DFT results

Formula, Space group, Theory, Result
magnesium rhodium tin oxide (MgRh₂SnO₆), "R3, rhombohedral", r²SCAN, elastic constant (C15) -2.6 GPa
ZrTiN2, P4/mmm, r²SCAN, elastic constant (C11) 493 GPa; elastic constant (C12) 195 GPa; elastic constant (C13) 123 GPa; elastic constant (C33) 580 GPa; elastic constant (C44) 143 GPa; elastic constant (C66) 220 GPa
Ba₃In₃Al intermetallic, "C2/m, monoclinic", r²SCAN, elastic constant (C46) 2.4 GPa
KCeP4O12, P21, r²SCAN+U, elastic constant (C44) 26.9 GPa; elastic constant (C55) 47.5 GPa; elastic constant (C66) 37.8 GPa; elastic constant (C15) -6.2 GPa; elastic constant (C25) -9.4 GPa; elastic constant (C35) -0.5 GPa